Simulation summary

| formula | space group | case | experimental value | method | remark | work function [eV] |
|---|---|---|---|---|---|---|
| silver niobium selenide (AgNbSe3) | Cmcm | (100) slab, 5.2 Å slab | - | GAM | - | 5.18 |
| ordered SnAs$_{0.8}$P$_{0.2}$ | I4/mmm, tetragonal | (100) surface, 6.0 Å thick layer | - | DFT (PBEsol) | doubtful: the cell's symmetry or starting geometry may have kept it from a lower structure | 4.65 |
| C$_5$Ta$_3$V$_2$ | C2/m, monoclinic | (100) surface, 13.3 Å thick layer | - | DFT (PBEsol) | - | 4.27 |
| MnNiSTe | R3m, rhombohedral | sheet, 1 monolayer | - | DFT (r2SCAN) | doubtful | 4.84 |
| S$_4$Sb$_6$Se$_2$Te$_3$ | - | neutral Sb-on-S antisite defect (Sb$_{\mathrm{S}}$) (site 3 of 4) in a sheet, calculated in a cell of 30 atoms | - | DFT (PBEsol) | doubtful | 4.97 |
| P$_2$Ru$_2$Sc | I4/mmm, tetragonal | (100) surface, 7.9 Å thick layer | - | r2SCAN-L | - | 4.41 |
| Au$_4$Pd$_3$Y | I4/mmm, tetragonal | (100) surface, 4.1 Å thick layer | - | HSE12 | - | 4.53 |
| La$_4$PdRh | P4/mcc, tetragonal | (101) surface, 9.5 Å thick layer | - | hybrid DFT (HSE06) | - | 2.72 |
| MgAg5Ga6 | C2/m | (010) surface, 13.2 Å film | - | DFT (PBEsol) | - | 4.39 |
| IrRuScZr | F$\bar{4}$3m, cubic | (110) surface, 11.4 Å thick layer | - | optB88-vdW | - | 4.38 |
| CrIr | P4/mmm | (101) surface, 4.3 Å film | - | vdW-DF | - | 4.84 |
| AgLuSn | P6$_3$mc, hexagonal | (10$\bar{1}$0) surface, 8.0 Å thick layer | - | DFT (r2SCAN) | - | 4.49 |
| Al$_3$CuRu$_2$ | P4/nmm, tetragonal | (100) surface, 6.3 Å thick layer | - | DFT (LDA) | - | 4.88 |
| Ti2CoIn | C2/m | (100) surface, 12.3 Å film | - | DFT (r2SCAN) | - | 2.94 |
| Co$_2$Y$_3$ | - | (0001) film, thickness t ≈ 12 Å | - | DFT (r2SCAN) | - | 2.53 |
| dimolybdenum carbide (Mo$_2$C) | Pnnm, orthorhombic | (010) surface, 10.4 Å thick layer | Mo2C (phase not stated): work function = 4.74 eV | DFT (PBEsol) | - | 3.82 |
| La$_2$RhSn$_4$ | Amm2, orthorhombic | (010) surface, 11.5 Å thick layer | - | HISS | doubtful: the cell's symmetry or starting geometry may have kept it from a lower structure | 3.77 |
| BaIn$_2$Mg$_2$Sr$_2$ | R$\bar{3}$m, rhombohedral | (11$\bar{2}$0) surface, 5.2 Å thick layer | - | DFT (PBEsol) | - | 2.79 |
| Co$_2$Cu$_3$Ti$_3$ | P$\bar{6}$2m, hexagonal | (10$\bar{1}$0) surface, 5.6 Å thick layer | - | DFT (r2SCAN) | - | 3.99 |
| Ir$_2$SiZr | Cmcm, orthorhombic | (001) surface, 3.4 Å thick layer | - | DFT (r2SCAN) | - | 4.16 |
| LaRu$_2$Sb$_2$ | - | (101) film, roughly 8 angstroms thick, using the ordered phase's crystallographic axes | - | MS0 | - | 4.47 |
| AlGa$_2$Ni$_3$ | P$\bar{3}$m1, trigonal | (11$\bar{2}$0) surface, 8.1 Å thick layer | - | DFT (PBEsol) | - | 4.83 |
| Ge$_4$NiPt$_5$ | Amm2, orthorhombic | (010) surface, 6.9 Å thick layer | - | DFT (r2SCAN) | - | 4.90 |
| AlBaSnZn$_2$ | I4mm, tetragonal | (100) surface, 11.5 Å thick layer | - | DFT (PBEsol) | - | 3.58 |
| Ni$_5$PPt$_6$ | Immm, orthorhombic | (001) surface, 11.5 Å thick layer | - | DFT (r2SCAN) | - | 5.23 |
| IrRhTi$_2$ | Cmcm, orthorhombic | (001) surface, 6.4 Å thick layer | - | BEEF-vdW | - | 4.57 |
| Ag$_2$Si$_4$Y$_3$ | C2/m, monoclinic | (010) surface, 8.4 Å thick layer | - | hybrid DFT (HSE06) | - | 3.54 |
| Ti2W | I4/mmm | (110) surface, 11.3 Å film | - | DFT (r2SCAN) | - | 4.61 |
| 2H-VS2 | P63/mmc | sheet, 1 layer | - | DFT (LDA) | doubtful | 6.20 |
| Y3RhGa3Sn2 | - | (10-10) film, about 12 Å thick (on the ordered crystal's own axes) | - | HSE12s | - | 3.44 |
| Bi$_3$La$_7$N$_2$ | Cmmm, orthorhombic | (100) surface, 7.7 Å thick layer | - | DFT (r2SCAN) | - | 2.64 |
| FeTi2O5 | Cmcm | (001) surface, 5.0 Å film | - | PBEsol+SOC | - | 4.01 |